Computed values

| Crystal | System | Method | Remark | Result |
|---|---|---|---|---|
| low-cristobalite SiO2(101) with 4.9 single silanol groups per square nanometre | reaction O-SiMe2(NMe2)* + H2O2 → O-SiMe2(OOH)* + HNMe2 (co-reactant's ligand exchange; following O-H* + SiMe2(NMe2)2 → O-SiMe2(NMe2)* + HNMe2; the grafted Si is bonded to one O of the surface), 1.63 nm² cell | r2SCAN+rVV10 | not checked against measurements | adsorption energy before reaction (negative if bound) -0.77 eV; reaction energy (from the separated reactants to the separated products) -0.36 eV; reaction energy (from the separated reactants to the separated products, at the best site found) -0.43 eV; reaction energy (from the separated reactants to the adsorbed products, before desorption) -1.38 eV; desorption energy of the gaseous product 1.02 eV |
| H-Si(100) surface (2×1, 1 H on each dimer atom) | etch step (*Si)2(*SiH)CH + HCl(g) → (*Si)(*SiH)CH2 + *SiCl (HCl breaking the C-Si back bond; C in place of the reacting Si atom), 1.18 nm² cell | rev-vdW-DF2//r2SCAN+rVV10 | not checked against measurements | adsorption energy before reaction (negative if bound) -0.24 eV; reaction energy (from the separated reactants to the product) -0.30 eV |